Within transition-state theory with Eckart tunneling on ωB97M-V//ωB97X-D3(BJ), the gas-phase conversion of WHF5 to WH2F4 via protonolysis by H2 with release of HF (remark: this method missed its lab check on rates) is found to have a log10 rate constant (cm3 molecule-1 s-1, 100 °C, high-P limit) of -27.8, a log10 rate constant (cm3 molecule-1 s-1, 200 °C, high-P limit) of -24.6, a log10 rate constant (cm3 molecule-1 s-1, 300 °C, high-P limit) of -22.5 and a log10 rate constant (cm3 molecule-1 s-1, 400 °C, high-P limit) of -20.9.
the gas-phase conversion of HfI4 to Hf(PH2)I3 via protonolysis by PH3 with release of HI was studied in transition-state theory with Eckart tunneling on PBE0-D3(BJ)//ωB97X-D3(BJ) (remark: the same calculation in ωB97M-V missed its lab check on rates), where its log10 rate constant (cm3 molecule-1 s-1, 100 °C, high-P limit) equals -29.9, its log10 rate constant (cm3 molecule-1 s-1, 200 °C, high-P limit) equals -26.2, its log10 rate constant (cm3 molecule-1 s-1, 300 °C, high-P limit) equals -23.8 and its log10 rate constant (cm3 molecule-1 s-1, 400 °C, high-P limit) equals -22.0.
the gas-phase protolysis MoO2I2 + H2O2 → MoO2(OOH)I + HI was studied in transition-state theory with Eckart tunneling on PBE0-D3(BJ)//ωB97X-D3(BJ) (remark: the same calculation in ωB97M-V missed its lab check on rates), where its log10 rate constant (cm3 molecule-1 s-1, 100 °C, high-P limit) equals -20.8, its log10 rate constant (cm3 molecule-1 s-1, 200 °C, high-P limit) equals -19.6, its log10 rate constant (cm3 molecule-1 s-1, 300 °C, high-P limit) equals -18.7 and its log10 rate constant (cm3 molecule-1 s-1, 400 °C, high-P limit) equals -18.1.
Within transition-state theory with Eckart tunneling on CCSD(T)//ωB97X-D3(BJ), the gas-phase conversion of Al(CH3)ClI to AlClI2 via protonolysis by HI with release of CH4 (remark: the same calculation in ωB97M-V missed its lab check on rates; its basis overbinds saddles with such heavy atoms, so the barrier is probably too low) is found to have a log10 rate constant (cm3 molecule-1 s-1, 100 °C, high-P limit) of -17.9, a log10 rate constant (cm3 molecule-1 s-1, 200 °C, high-P limit) of -17.1, a log10 rate constant (cm3 molecule-1 s-1, 300 °C, high-P limit) of -16.5 and a log10 rate constant (cm3 molecule-1 s-1, 400 °C, high-P limit) of -16.1.
the protolysis reaction IrF6(g) + (CH3)2NNH2(g) → Ir(CH3N(CH3)NH)F5(g) + HF(g) was studied in transition-state theory with Eckart tunneling on r²SCAN-D4//ωB97X-D3(BJ) (remark: the same calculation in ωB97M-V missed its lab check on rates; in ωB97M-V at 300 °C it's limited by collisions, so only an upper bound; needs a change of spin, so may be far slower; overstated, as the saddle lies below the reactants; strong spin-orbit coupling is left out), where its log₁₀ k_∞(100 °C) on the quartet PES (k_∞ in cm³ molecule⁻¹ s⁻¹) equals -9.5, its log₁₀ k_∞(200 °C) on the quartet PES (k_∞ in cm³ molecule⁻¹ s⁻¹) equals -9.5, its log₁₀ k_∞(300 °C) on the quartet PES (k_∞ in cm³ molecule⁻¹ s⁻¹) equals -9.6 and its log₁₀ k_∞(400 °C) on the quartet PES (k_∞ in cm³ molecule⁻¹ s⁻¹) equals -9.9.
the gas-phase silylation MoO2Br2 + Si2Cl6 → MoO2(SiCl3)Br + SiBrCl3 was studied in transition-state theory with Eckart tunneling on PBE0-D3(BJ)//ωB97X-D3(BJ) (remark: not checked against measurements), where its log10 rate constant (cm3 molecule-1 s-1, 100 °C, high-P limit) equals -47.2, its log10 rate constant (cm3 molecule-1 s-1, 200 °C, high-P limit) equals -40.6, its log10 rate constant (cm3 molecule-1 s-1, 300 °C, high-P limit) equals -36.3 and its log10 rate constant (cm3 molecule-1 s-1, 400 °C, high-P limit) equals -33.2.
Within transition-state theory with Eckart tunneling on ωB97M-V//ωB97X-D3(BJ), the gas-phase insertion Pt(CH3)3Cp + SiF2 → Pt(SiF2CH3)(CH3)2Cp (remark: this method missed its lab check on rates; spin-contaminated; may be far slower at low pressure) is found to have a log10 rate constant (cm3 molecule-1 s-1, 100 °C, high-P limit) of -29.7, a log10 rate constant (cm3 molecule-1 s-1, 200 °C, high-P limit) of -26.5, a log10 rate constant (cm3 molecule-1 s-1, 300 °C, high-P limit) of -24.5 and a log10 rate constant (cm3 molecule-1 s-1, 400 °C, high-P limit) of -23.0.
the gas-phase reaction Ru(acac)2(CO) + cyclo[NHSiH2NHSiH2] → RuH(cyclo[NSiH2NHSiH2])(acac)2(CO) (second reactant: a molecular model of a silazane ring of two Si; surface modeled: silicon nitride; acac: acetylacetonate) was studied in transition-state theory with Eckart tunneling on ωB97M-V//ωB97X-D3(BJ) (remark: not checked against measurements; the pair has a much lower bound form, so the molecule may stay on the site instead; a structure keeps a stray imaginary mode), where its log10 rate constant (cm3 molecule-1 s-1, 100 °C, high-P limit) equals -42.0, its log10 rate constant (cm3 molecule-1 s-1, 200 °C, high-P limit) equals -36.4, its log10 rate constant (cm3 molecule-1 s-1, 300 °C, high-P limit) equals -32.7 and its log10 rate constant (cm3 molecule-1 s-1, 400 °C, high-P limit) equals -30.1.
Within transition-state theory with Eckart tunneling on r²SCAN-D4//ωB97X-D3(BJ), the gas-phase protolysis Si(CH3)3(N(CH3)2) + HBr → SiBr(CH3)2(N(CH3)2) + CH4 (remark: the same calculation in ωB97M-V missed its lab check on rates) is found to have a log10 rate constant (cm3 molecule-1 s-1, 100 °C, high-P limit) of -27.6, a log10 rate constant (cm3 molecule-1 s-1, 200 °C, high-P limit) of -24.8, a log10 rate constant (cm3 molecule-1 s-1, 300 °C, high-P limit) of -22.9 and a log10 rate constant (cm3 molecule-1 s-1, 400 °C, high-P limit) of -21.5.
the ligand redistribution PtF6(g) + TiCl4(g) → PtClF5(g) + TiCl3F(g) was studied in transition-state theory with Eckart tunneling on ωB97M-V//ωB97X-D3(BJ) (remark: not checked against measurements; in ωB97M-V at 300 °C it's limited by collisions, so only an upper bound; overstated, as the saddle lies below the reactants; the pair may be trapped as a complex; strong spin-orbit coupling is left out), where its log10 rate constant (cm3 molecule-1 s-1, 100 °C, high-P limit) equals -9.7, its log10 rate constant (cm3 molecule-1 s-1, 200 °C, high-P limit) equals -9.6, its log10 rate constant (cm3 molecule-1 s-1, 300 °C, high-P limit) equals -9.6 and its log10 rate constant (cm3 molecule-1 s-1, 400 °C, high-P limit) equals -9.6.
the gas-phase protolysis SiCl2F2 + HF → SiClF3 + HCl was studied in transition-state theory with Eckart tunneling on PW6B95-D3(BJ)//ωB97X-D3(BJ) (remark: the same calculation in ωB97M-V missed its lab check on rates), where its log10 rate constant (cm3 molecule-1 s-1, 100 °C, high-P limit) equals -27.5, its log10 rate constant (cm3 molecule-1 s-1, 200 °C, high-P limit) equals -24.4, its log10 rate constant (cm3 molecule-1 s-1, 300 °C, high-P limit) equals -22.4 and its log10 rate constant (cm3 molecule-1 s-1, 400 °C, high-P limit) equals -20.9.
Within transition-state theory with Eckart tunneling on ωB97M-V//ωB97X-D3(BJ), the gas-phase ligand exchange Ta((CH3)3CN)(N(CH3)2)3 + BCl3 → Ta((CH3)3CN)(N(CH3)2)2Cl + BCl2N(CH3)2 (remark: not checked against measurements; in ωB97M-V at 300 °C it's limited by collisions, so only an upper bound; overstated, as the saddle lies below the reactants) is found to have a log10 rate constant (cm3 molecule-1 s-1, 100 °C, high-P limit) of -9.6, a log10 rate constant (cm3 molecule-1 s-1, 200 °C, high-P limit) of -9.6, a log10 rate constant (cm3 molecule-1 s-1, 300 °C, high-P limit) of -9.5 and a log10 rate constant (cm3 molecule-1 s-1, 400 °C, high-P limit) of -9.5.
Within transition-state theory with Eckart tunneling on PBE0-D3(BJ)//ωB97X-D3(BJ), the gas-phase reaction MoH2Cp2 + Si(OH)(NH2)3 → MoH2(OSi(NH2)3)Cp + CpH (second reactant: a molecular model of a silanol on nitride; surface modeled: silicon nitride) (remark: not checked against measurements; another of the model's groups binds in the highest saddle, which may lie too low; part of the path wasn't followed, so the barrier may be higher) is found to have a log10 rate constant (cm3 molecule-1 s-1, 100 °C, high-P limit) of -36.6, a log10 rate constant (cm3 molecule-1 s-1, 200 °C, high-P limit) of -32.3, a log10 rate constant (cm3 molecule-1 s-1, 300 °C, high-P limit) of -29.5 and a log10 rate constant (cm3 molecule-1 s-1, 400 °C, high-P limit) of -27.5.
Within transition-state theory with Eckart tunneling on ωB97M-V//ωB97X-D3(BJ), the gas-phase ligand exchange RuH3(O)F + SiH4 → RuH4(O) + SiH3F (remark: not checked against measurements; a species has a lower, rearranged form) is found to have a log10 rate constant (cm3 molecule-1 s-1, 100 °C, high-P limit) of -16.4, a log10 rate constant (cm3 molecule-1 s-1, 200 °C, high-P limit) of -15.7, a log10 rate constant (cm3 molecule-1 s-1, 300 °C, high-P limit) of -15.3 and a log10 rate constant (cm3 molecule-1 s-1, 400 °C, high-P limit) of -14.9.
the gas-phase conversion of Ta(OH)2Br3 to Ta(OH)3Br2 via protonolysis by H2O with release of HBr was studied in transition-state theory with Eckart tunneling on PBE0-D3(BJ)//ωB97X-D3(BJ) (remark: the same calculation in ωB97M-V missed its lab check on rates; a lower saddle may exist), where its log10 rate constant (cm3 molecule-1 s-1, 100 °C, high-P limit) equals -13.4, its log10 rate constant (cm3 molecule-1 s-1, 200 °C, high-P limit) equals -13.6, its log10 rate constant (cm3 molecule-1 s-1, 300 °C, high-P limit) equals -13.7 and its log10 rate constant (cm3 molecule-1 s-1, 400 °C, high-P limit) equals -13.7.
Within transition-state theory with Eckart tunneling on PBE0-D3(BJ)//ωB97X-D3(BJ), the gas-phase conversion of BCl2NH2 to BCl(NH2)2 via protonolysis by NH3 with release of HCl (remark: the same calculation in ωB97M-V missed its lab check on rates) is found to have a log10 rate constant (cm3 molecule-1 s-1, 100 °C, high-P limit) of -17.3, a log10 rate constant (cm3 molecule-1 s-1, 200 °C, high-P limit) of -16.4, a log10 rate constant (cm3 molecule-1 s-1, 300 °C, high-P limit) of -15.8 and a log10 rate constant (cm3 molecule-1 s-1, 400 °C, high-P limit) of -15.4.
Within transition-state theory with Eckart tunneling on PBE0-D3(BJ)//ωB97X-D3(BJ), the gas-phase ligand exchange Ir(EtCp)(CO)2 + AlCl3 → IrCl(CO)2 + Al(EtCp)Cl2 (remark: not checked against measurements; in ωB97M-V at 300 °C it's limited by the products' separation, so only an upper bound; the pair may be trapped as a complex) is found to have a log10 rate constant (cm3 molecule-1 s-1, 100 °C, high-P limit) of -28.2, a log10 rate constant (cm3 molecule-1 s-1, 200 °C, high-P limit) of -24.0, a log10 rate constant (cm3 molecule-1 s-1, 300 °C, high-P limit) of -21.3 and a log10 rate constant (cm3 molecule-1 s-1, 400 °C, high-P limit) of -19.5.
the gas-phase protolysis Ru(MeCp)2 + HCOOH → Ru(HCOO)(MeCp) + MeCpH (MeCpH: 1-methylcyclopentadiene) was studied in transition-state theory with Eckart tunneling on PW6B95-D3(BJ)//ωB97X-D3(BJ) (remark: the same calculation in ωB97M-V missed its lab check on rates), where its log10 rate constant (cm3 molecule-1 s-1, 100 °C, high-P limit) equals -38.3, its log10 rate constant (cm3 molecule-1 s-1, 200 °C, high-P limit) equals -33.1, its log10 rate constant (cm3 molecule-1 s-1, 300 °C, high-P limit) equals -29.8 and its log10 rate constant (cm3 molecule-1 s-1, 400 °C, high-P limit) equals -27.4.
the gas-phase ligand exchange NbBr5 + SiH(CH3)3 → NbHBr4 + SiBr(CH3)3 was studied in transition-state theory with Eckart tunneling on PBE0-D3(BJ)//ωB97X-D3(BJ) (remark: not checked against measurements), where its log10 rate constant (cm3 molecule-1 s-1, 100 °C, high-P limit) equals -19.7, its log10 rate constant (cm3 molecule-1 s-1, 200 °C, high-P limit) equals -18.7, its log10 rate constant (cm3 molecule-1 s-1, 300 °C, high-P limit) equals -18.1 and its log10 rate constant (cm3 molecule-1 s-1, 400 °C, high-P limit) equals -17.7.
the gas-phase reaction Al(CH3CH(CH3)O)(CH3)2 + H → Al(CH3CH(CH2)O)(CH3)2 + H2, an abstraction was studied in transition-state theory with Eckart tunneling on ωB97M-V//ωB97X-D3(BJ), where its log10 rate constant (cm3 molecule-1 s-1, 100 °C, high-P limit) equals -16.9, its log10 rate constant (cm3 molecule-1 s-1, 200 °C, high-P limit) equals -15.8, its log10 rate constant (cm3 molecule-1 s-1, 300 °C, high-P limit) equals -15.0 and its log10 rate constant (cm3 molecule-1 s-1, 400 °C, high-P limit) equals -14.5.
Within transition-state theory with Eckart tunneling on PW6B95-D3(BJ)//ωB97X-D3(BJ), the oxidative addition Co(CH2CHCH2)(CO)2(g) + HI(g) → CoH(CH2CHCH2)I(CO)2(g) (remark: the same calculation in ωB97M-V missed its lab check on rates; overstated, as the saddle lies below the reactants; may be far slower at low pressure) is found to have a log10 rate constant (cm3 molecule-1 s-1, 100 °C, high-P limit) of -13.7, a log10 rate constant (cm3 molecule-1 s-1, 200 °C, high-P limit) of -13.8, a log10 rate constant (cm3 molecule-1 s-1, 300 °C, high-P limit) of -13.8 and a log10 rate constant (cm3 molecule-1 s-1, 400 °C, high-P limit) of -13.7.
the oxidative addition NiCl2(g) + N2H4(g) → Ni(NH2)2Cl2(g) was studied in transition-state theory with Eckart tunneling on r²SCAN-D4//ωB97X-D3(BJ) (remark: the same calculation in ωB97M-V missed its lab check on rates; spin-contaminated; needs a change of spin, so may be far slower; may be far slower at low pressure; the pair may be trapped as a complex), where its log10 of the high-pressure rate constant k_∞ (cm³ molecule⁻¹ s⁻¹) on the triplet potential energy surface at T = 100 °C equals -19.0, its log10 of the high-pressure rate constant k_∞ (cm³ molecule⁻¹ s⁻¹) on the triplet potential energy surface at T = 200 °C equals -17.5, its log10 of the high-pressure rate constant k_∞ (cm³ molecule⁻¹ s⁻¹) on the triplet potential energy surface at T = 300 °C equals -16.6 and its log10 of the high-pressure rate constant k_∞ (cm³ molecule⁻¹ s⁻¹) on the triplet potential energy surface at T = 400 °C equals -15.8.
Within transition-state theory with Eckart tunneling on r²SCAN-D4//ωB97X-D3(BJ), the gas-phase conversion of Ti(NH2)3F to Ti(NH2)4 via protonolysis by NH3 with release of HF (remark: the same calculation in ωB97M-V missed its lab check on rates) is found to have a log10 rate constant (cm3 molecule-1 s-1, 100 °C, high-P limit) of -26.7, a log10 rate constant (cm3 molecule-1 s-1, 200 °C, high-P limit) of -22.9, a log10 rate constant (cm3 molecule-1 s-1, 300 °C, high-P limit) of -20.6 and a log10 rate constant (cm3 molecule-1 s-1, 400 °C, high-P limit) of -19.3.
Within transition-state theory with Eckart tunneling on r²SCAN-D4//ωB97X-D3(BJ), the gas-phase ligand exchange Sn(N(CH3)2)4 + Zn(C2H5)2 → Sn(N(CH3)2)3(C2H5) + Zn(N(CH3)2)(C2H5) (remark: not checked against measurements; overstated, as the saddle lies below the reactants) is found to have a log10 rate constant (cm3 molecule-1 s-1, 100 °C, high-P limit) of -14.8, a log10 rate constant (cm3 molecule-1 s-1, 200 °C, high-P limit) of -15.2, a log10 rate constant (cm3 molecule-1 s-1, 300 °C, high-P limit) of -15.3 and a log10 rate constant (cm3 molecule-1 s-1, 400 °C, high-P limit) of -15.4.